| Formula | Space group | Case | Functional | Remark | Result |
|---|---|---|---|---|---|
| Al2AsIn3N4 | Imm2 | +0.8% biaxial strain in the (001) plane | PET-MAD-S 1.6 (machine-learned potential) | - | energy relative to the unstrained cell 0.903 meV/atom; mean in-plane stress, positive in tension 1.170 GPa |
| CsTcF6 | R-3m | +3% biaxial strain in the (0001) plane | DFT-PBEsol | - | energy relative to the unstrained cell 1.093 meV/atom; mean in-plane stress, positive in tension 0.565 GPa |
| CaO3Sb | R-3 | +3% shear strain between [11-20] and [0001] | SevenNet-l3i5 (machine-learned potential) | - | energy relative to the unstrained cell 2.058 meV/atom; shear stress 1.556 GPa |
| C6Nb2Si3W | P3m1 | +6.75% shear strain between [11-20] and [0001] | DFT (r2SCAN) | - | energy relative to the unstrained cell 9.061 meV/atom; shear stress 2.935 GPa |
| arsenopyrite-type RhSb2 | - | +2.4% uniaxial strain along [100] | DFT-PBEsol | - | energy relative to the unstrained cell 5.675 meV/atom; uniaxial stress, positive in tension 3.672 GPa |
| intermetallic Ca4PtAg | C2/c | +2.4% biaxial strain in the (001) plane | PET-OMat-S (machine-learned potential) | - | energy relative to the unstrained cell 5.573 meV/atom; mean in-plane stress, positive in tension 1.184 GPa |
| barium bismuth aluminum oxide (BaBi2Al2O7) | R32 | -1% uniaxial strain along [0001] | DFT-PBEsol | - | energy relative to the unstrained cell 0.511 meV/atom; uniaxial stress, positive in tension -0.722 GPa |
| intermetallic MgPd4Ag4 | I4/mmm | +3% biaxial strain in the (110) plane, other dimensions held | MACE-MPA-0 (machine-learned potential) | - | energy relative to the unstrained cell 18.68 meV/atom; mean in-plane stress, positive in tension 5.529 GPa |
| titanium cobalt silicide (Ti3Co2Si3) | Cmcm | +2.4% uniaxial strain along [010] | PET-OMat-S (machine-learned potential) | - | energy relative to the unstrained cell 3.889 meV/atom; uniaxial stress, positive in tension 3.765 GPa |
| intermetallic Sr2PtAl | R3m | +2.4% biaxial strain in the (0001) plane | DFT-PBEsol | doubtful | energy relative to the unstrained cell 8.183 meV/atom |
| silver zirconium fluoride (Ag7Zr6F31) | R-3 | +0.5% uniaxial strain along [11-20] | PET-OMat-S (machine-learned potential) | - | energy relative to the unstrained cell 0.074 meV/atom; uniaxial stress, positive in tension 0.365 GPa |
| Al6As7B | R3m | +2.25% biaxial strain in the (0001) plane | PET-OMat-S (machine-learned potential) | - | energy relative to the unstrained cell 10.37 meV/atom; mean in-plane stress, positive in tension 3.198 GPa |
| D0a MoNi3 | - | +2.4% biaxial strain in the (001) plane, other dimensions held | MACE-MPA-0 (machine-learned potential) | - | energy relative to the unstrained cell 21.36 meV/atom; mean in-plane stress, positive in tension 11.24 GPa |
| yttrium scandium antimonide (Y5ScSb6) | C2/m | +1.5% biaxial strain in the (001) plane | PET-OMat-S (machine-learned potential) | - | energy relative to the unstrained cell 3.363 meV/atom; mean in-plane stress, positive in tension 1.220 GPa |
| zirconium copper sulfide (ZrCu3S4) | P-43m | -1.5% biaxial strain in the (001) plane | PET-MAD-S 1.6 (machine-learned potential) | - | energy relative to the unstrained cell 2.685 meV/atom; mean in-plane stress, positive in tension -1.382 GPa |
| CdCu2GeSe2Te2 | C2 | -0.8% biaxial strain in the (010) plane | GAM | - | energy relative to the unstrained cell 0.706 meV/atom; mean in-plane stress, positive in tension -0.420 GPa |
| WMo2Se6 | P-6m2 | +1.5% biaxial strain in the (0001) plane | PET-OMAD-S+D3(BJ) (machine-learned potential) | - | energy relative to the unstrained cell 6.206 meV/atom; mean in-plane stress, positive in tension 3.345 GPa |
| ClHLi2 | R-3m | +3% biaxial strain in the (0001) plane, other dimensions held | PET-OMat-S (machine-learned potential) | - | energy relative to the unstrained cell 5.893 meV/atom; mean in-plane stress, positive in tension 2.296 GPa |
| intermetallic Ni3AuCu2Sn2 | Amm2 | +3% uniaxial strain along [001], other dimensions held | SevenNet-l3i5 (machine-learned potential) | - | energy relative to the unstrained cell 6.073 meV/atom; uniaxial stress, positive in tension 4.313 GPa |
| Al3As6In4N | R3m | +4.5% biaxial strain in the (0001) plane, other dimensions held | DFT-PBEsol | - | energy relative to the unstrained cell 42.47 meV/atom; mean in-plane stress, positive in tension 5.764 GPa |
| titanium platinum nickel silicide (Ti2PtNiSi2) | R3m | +2.4% uniaxial strain along [11-20] | LAK | - | energy relative to the unstrained cell 6.180 meV/atom; uniaxial stress, positive in tension 5.139 GPa |
| Li2SrNb2O7 | I4/mmm | +1% biaxial strain in the (001) plane | PET-MAD-S 1.6 (machine-learned potential) | - | energy relative to the unstrained cell 2.309 meV/atom; mean in-plane stress, positive in tension 3.132 GPa |
| hafnium titanium nitride (HfTi4N5) | Immm | -0.5% uniaxial strain along [010] | GFN1-xTB (tight binding) | - | energy relative to the unstrained cell 0.096 meV/atom; uniaxial stress, positive in tension -1.571 GPa |
| W | Pm-3n | -1% uniaxial strain along [110] | spline MEAM (force field) | - | energy relative to the unstrained cell 1.086 meV/atom; uniaxial stress, positive in tension -2.211 GPa |
| Cd2Hg4S3Se3 | Cm | -2.4% biaxial strain in the (100) plane | DFT (r2SCAN) | - | energy relative to the unstrained cell 4.318 meV/atom; mean in-plane stress, positive in tension -1.022 GPa |
| Al2As2In3Sb3 | Cm | +2% biaxial strain in the (001) plane, other dimensions held | PET-OMAD-S (machine-learned potential) | - | energy relative to the unstrained cell 8.033 meV/atom; mean in-plane stress, positive in tension 2.083 GPa |
| CuScSeTe | R3m | -4.5% uniaxial strain along [11-20], other dimensions held | DFT-PBEsol | - | energy relative to the unstrained cell 14.15 meV/atom; uniaxial stress, positive in tension -3.598 GPa |
| Cu2Sb-type MnAlGe | P4/nmm | -1% uniaxial strain along [100] | PET-OMat-S (machine-learned potential) | - | energy relative to the unstrained cell 0.512 meV/atom; uniaxial stress, positive in tension -1.107 GPa |
| GaBP2 | P3m1 | +1.6% biaxial strain in the (11-20) plane, other dimensions held | DFT (r2SCAN) | - | energy relative to the unstrained cell 7.614 meV/atom; mean in-plane stress, positive in tension 4.681 GPa |
| UIr2Ge2 | I4/mmm | +1% biaxial strain in the (001) plane | hybrid DFT (HSE06) | not the ground state; doubtful | energy relative to the unstrained cell 3.442 meV/atom; mean in-plane stress, positive in tension 2.958 GPa |
| C2H2N4O12 | P21/c | +2.4% biaxial strain in the (010) plane | PET-OMat-S+D3(BJ) (machine-learned potential) | - | energy relative to the unstrained cell 0.615 meV/atom; mean in-plane stress, positive in tension 0.269 GPa |
| intermetallic Cr3FeCo4 | I4/mmm | +3% biaxial strain in the (001) plane | MEAM (force field) | doubtful: it relaxed to a cell whose proportions differ from the given one's by over 8% | energy relative to the unstrained cell 2.485 meV/atom; mean in-plane stress, positive in tension 0.281 GPa |